First-principles data

rev-vdW-DF2//r²SCAN+rVV10 gives the reaction O-H* + MoF6 → O-MoF5* + HF on aminated monoclinic HfO2(001), with 3.8 bridging NH2 and 3.8 bridging OH per nm² (1.06 nm² cell) (remark: r2SCAN+rVV10 missed its lab check on barriers; a lower path may exist; includes a surface proton's move; the slab has a lower form) an activation barrier (from the adsorbed state) of 0.72 eV.

optB88-vdW//r²SCAN+rVV10 gives the reaction MoCl5 → MoCl5* (between the inhibitors) at a full inhibitor layer of 1,2-ethanedithiol (bound by ethanedithiol → C2H5S2* + ½ H2; 3.4 per nm²) on clean TiN(100) surface (1.78 nm² cell) (remark: not checked against measurements; its electronic state is in doubt; the adsorbed precursor is ionized, so this holds only at about one per cell; the inhibitors move aside, over an unknown barrier; the reference layer relaxed to a lower form; the top may be a constrained point on the way into the layer) an activation barrier (from the adsorbed state) of 0.46 eV.